Simulation summary

r2SCAN+D3(BJ)-ATM predicts that Ca₆SO₂Cl₆ (P3̄1m) has a volume of 22.6 Å³/atom.
OFR2 predicts that C2H4Sb4 (P21/c) has a density of states within about 0.4 eV of the Fermi level of 0.151 states/eV per atom.
PBEsol predicts that Mg₂BeCd₂HgSe₆ (Pm) has a volume of 25.5 Å³/atom.
PBEsol gives In₅Ga₃P₄As₄ (R3m) a volume of 24.7 Å³/atom.
PET-OMat-S (machine-learned potential) predicts that TaW₂C₂ (P6₃/mmc) (remark: without LO-TO splitting) has a top optical phonon of 660 cm-1.
PET-OMat-S (machine-learned potential) gives NiRu4Al5 (P3m1) a lowest optical phonon at the zone centre (negative if imaginary) of 39.06 cm⁻¹.
r2SCAN gives BeHg₂SSe₂ (Cmc2₁) an elastic Debye temperature of 211.1 K.
PBEsol gives MnFe₃Co₂Ni₂ (Amm2) (P = 10 GPa) a net moment of 1.05 μB/atom.
PBEsol gives In₅P₂As₂Sb (C2) a volume of 28.2 Å³/atom.
PBEsol+U+SOC gives PrNiO₂ (P4/mmm) (remark: doubtful: the run may have ended in a false, metastable or unconverged electronic or spin state) a largest orbital moment on one atom, in size of 2.680 μB.
AM05 gives Zr₂Fe₂In (P4/mbm) a net moment of 0.53 μB/atom.
MACE-MPA-0 (machine-learned potential) gives CsBaI3 (Cmcm) a bulk modulus of 11 GPa.
LDA predicts that Cd₃ZnS₃Te (P3m1) (uniaxial ε_[112̄0] = +2%, ε_⊥ = 0) has a computed band gap of 0.00 eV.
vdW-DF predicts that HfZr4Zn5 (P4/mmm) (-1.6% uniaxial strain along [100]) has a density of states within about 0.2 eV of the Fermi level of 0.301 states/eV per atom.
r2SCAN+D3(BJ) predicts that C₁₈H₈N₄O₂ (C2/m) (P = 1.5 GPa) has a computed smallest direct gap of 1.651 eV.
r2SCANh predicts that HfZrMo₄O₁₆ (C2) has a computed band gap of 4.11 eV.